Simulation summary

BaSrRuTiO6 [P42/mmc] | r2SCAN meta-GGA (remark: doubtful: it includes the strain energy of another functional's geometry) | formation energy: -2.7 eV/atom
MoReS4 [Cm, no. 8] | DFT-LDA (remark: doubtful: it includes the strain energy of another functional's geometry) | formation energy: -0.8 eV/atom
Sn3C3Si2 [P3m1, no. 156] | SCAN (remark: doubtful: it includes the strain energy of another functional's geometry) | formation energy: 0.8 eV/atom
PbHg2Zn2O5 [C2/m, no. 12] | AM05 | formation energy: -0.8 eV/atom
SrBaZr2O6 [Pmm2, no. 25] | GGA-PBEsol | formation energy: -3.4 eV/atom
CaFeBO4 [Ccc2, no. 37] | PBE+U | formation energy: -2.7 eV/atom
LiAgCu [Imma, no. 74] | GGA-PBE | formation energy: -0.1 eV/atom
Ag4FeCo3O8 [R-3m, no. 166] | PBE+U | formation energy: -0.9 eV/atom
MoWN2 [P3m1] | SevenNet-l3i5 (machine-learned potential) | formation energy: -0.2 eV/atom
Al6N5P [P3m1, no. 156] | DFT-LDA (remark: doubtful: it includes the strain energy of another functional's geometry) | formation energy: -1.4 eV/atom
ZrSn3S8 [R-3m] | GGA-PBEsol | formation energy: -0.7 eV/atom
La2Mn2O3Se2 [I4/mmm, no. 139], spin-polarized, FM | GGA-PBEsol (remark: doubtful: it includes the strain energy of another functional's geometry) | formation energy: -2.1 eV/atom
Ti2HfCN2 [Imm2, no. 44] | PET-OMAD-S (machine-learned potential) | formation energy: -1.6 eV/atom
WMoS3Se [P3m1, no. 156] | DFT-LDA | formation energy: -0.9 eV/atom
ZrS2 [P4_2/nmc, no. 137] | PBE+D2 (remark: doubtful: it includes the strain energy of another functional's geometry) | formation energy: -1.3 eV/atom; vs measured: ZrS2 (α, P-3m1): formation enthalpy -577.39 kJ/mol, or -1.9948 eV/atom (298 K)
Ba2ScNbO6 [Amm2, no. 38] | GGA-PBEsol | formation energy: -3.2 eV/atom
GeSb2Te4 [I-4m2, no. 119] | GGA-PBE | formation energy: 0.0 eV/atom; vs measured: GeSb2Te4 (layered tetradymite-like, R-3m): formation enthalpy -79.14 kJ/mol (298 K, silver-saturated, extrapolated from 455-505 K, EMF of galvanic cells)
HfZrW2Re2 [Imm2, no. 44] | GGA-PBE (remark: doubtful: it includes the strain energy of another functional's geometry) | formation energy: -0.3 eV/atom
In7P4As3 [Cm, no. 8] | PET-MAD-S 1.6 (machine-learned potential) | formation energy: -0.4 eV/atom
TiP-type HfP [P6_3/mmc, no. 194] | GGA-PBE (remark: doubtful: it includes the strain energy of another functional's geometry) | formation energy: -1.3 eV/atom
CdSnO2 [P4mm] | DFT-LDA | formation energy: -1.2 eV/atom
Nb3Ga [Pm-3m, no. 221] | r2SCAN meta-GGA | formation energy: -0.2 eV/atom
AlInGa2O6 [R3, no. 146] | DFT-LDA | formation energy: -2.4 eV/atom
VW2Mo3C6 [P3m1, no. 156] | GGA-PBEsol | formation energy: -0.2 eV/atom